Computed values

Ru3W [No. 51] | r2SCAN | density 14.34 g/cc | energy of cohesion 6.71 eV atom⁻¹ | total DOS at the Fermi energy 0.771 per eV per atom
Al2Fe2Si3 [No. 63] | r2SCAN | density 4.69 g/cc | decomposition energy (negative if stable) 142 meV/atom | energy of cohesion 4.47 eV atom⁻¹ | total DOS at the Fermi energy 0.29 per eV per atom